According to ωB97X-D3(BJ), the product complex of the gas-phase ligand exchange MoO2F2 + AlH3 → MoH(O)2F + AlH2F (singlet) has an O–Al Mayer BO (additional inter-reactant bond) of 0.90 and a Hirshfeld partial charge summed over the first reactant's atoms of -0.30 e.

At the ωB97X-D3(BJ) level, the exit-channel complex of the gas-phase VOCl₃ + AlH₃ → VH(O)Cl₂ + AlH₂Cl ligand exchange (singlet) shows an O–Al Mayer BO (additional inter-reactant bond) of 0.76 and a Hirshfeld partial charge summed over the first reactant's atoms of -0.33 e.